Calculated properties

rhombohedral Zr2Co17 (R-3m) / r2SCAN / largest atom-resolved magnetic moment: 1.92 μB / Js: 1.40 T / magnitude of the spin polarization at the Fermi level: 52 % / min(E_non-FM) − EFM: 182 meV per magnetic atom
CaCo2Si3 (I4/mmm), (001) surface / r2SCAN / molecular NH3 adsorption energy (DFT, r2SCAN): -0.78 eV